When the (001) facet of Nb₂HfO₆ (P4₂/mnm) (17.9 Å thin film) is calculated with GGA-PBEsol, the specific surface energy is 1.11 J m⁻².
When the (100) facet of MnP (Pnma) (10.3 Å thin film) is calculated with DFT-LDA (remark: doubtful: it includes the strain energy of another functional's geometry), the specific surface energy is 3.12 J m⁻².
We ran GGA-PBEsol on the (010) facet of Sc₄AlGaN₆ (C2/m) (4.6 Å thin film) and found that its specific surface energy is 3.10 J m⁻².
We ran WC on the (110) facet of β1-NiZn (7.7 Å thin film) (remark: doubtful: it includes the strain energy of another functional's geometry) and found that its specific surface energy is 1.92 J m⁻².
We ran GGA-PBEsol on the (100) surface of Si5CGe4 (Imm2) (7.5 Å film) and found that its specific surface energy is 1.12 J m⁻².
We ran PBE+D3(BJ) on the (11-20) facet of InGaPSb (R3m) (8.4 Å thin film) (remark: doubtful: it includes the strain energy of another functional's geometry) and found that its specific surface energy is 0.42 J m⁻².
We ran PET-OMat-S (machine-learned potential) on the (110) facet of FeCoB (Fmmm) (3.6 Å thin film) and found that its specific surface energy is 2.59 J m⁻².
We ran GGA-PBEsol on the (100) facet of CuSnO₂ (P4/nmm) (3.8 Å thin film) and found that its specific surface energy is 0.41 J m⁻².
When the (11-20) facet of TiMoNH (R3m) (4.4 Å thin film) is calculated with DFT-LDA (remark: doubtful: it includes the strain energy of another functional's geometry), the specific surface energy is 2.78 J m⁻².
We ran MACE-MPA-0 (machine-learned potential) on the (10-10) facet of Cd₃SSe₂ (P-3m1) (13.6 Å thin film) and found that its specific surface energy is 0.34 J m⁻².
When the (11-20) facet of CsCd₄P₃ (R-3m) (4.3 Å thin film) is calculated with PBE+D3(BJ) (remark: doubtful: it includes the strain energy of another functional's geometry), the specific surface energy is 0.61 J m⁻².
We ran PET-OMat-S (machine-learned potential) on the (110) surface of Ni2ZnCu (Fm-3m) (6.0 Å film) and found that its specific surface energy is 1.75 J m⁻².